DFT results

[DD-PBE0 on HSE06 geometries] diamond cubic Si (Fd-3m), Al on Si's site next to Pt on Si's site, charge 0, spin 1/2, about C1 symmetry, nucleus: Si with 3 Si at 2.34 to 2.36 Å and 1 Al at 2.43 Å, 6.07 Å from the atom with the most spin (remark: the isotropic part lacks core polarization): isotropic ²⁹Si hyperfine coupling a = -26.4 MHz, axial ²⁹Si hyperfine coupling b (A∥ = a + 2b) = -6.14 MHz